Formula & Space group & Method & Average volume per atom [Å3/atom] \\
\hline
Fe3Co4RhB2 & P4/mbm & PBE & 10.7 \\